Computed values

| formula | space group | theory | remark | E_form [eV atom⁻¹] |
|---|---|---|---|---|
| Pb2TiS4Se2 | P-3m1, #164 | PBE+D3(BJ) | - | -0.46 |
| Zr2AlLiO6 | Pmm2, #25 | GGA-PBEsol | doubtful: it includes the strain energy of another functional's geometry | -2.89 |
| GaNi3 | Pm-3m, #221 | GGA-PBEsol | - | -0.32 |
| NbBiC2 | R3m, #160 | PBE+D3(BJ) | - | 0.77 |
| In2GeSiO7 | Cm | LDA | doubtful: it includes the strain energy of another functional's geometry | -2.20 |
| Sr3Zr2PbO9 | P4/mmm | r²SCAN | - | -3.01 |
| Sn4Mn6EuGe2 | P6/mmm, #191 | PBE+U | - | -0.12 |
| antiperovskite SnSc3C | - | GGA-PBEsol | - | -0.87 |
| GeSb2SeTe3 | Imm2, #44 | MS2 | doubtful: it includes the strain energy of another functional's geometry | -0.05 |
| Cd3B2Pb3C2 | P-6m2, #187 | r²SCAN | doubtful: it includes the strain energy of another functional's geometry | 1.14 |
| Cu3Ge | P-6m2, #187 | r2SCAN+D3(BJ) | doubtful: it includes the strain energy of another functional's geometry | 0.19 |
| MnPrSb | Pnma, #62 | GGA-PBE | - | -0.49 |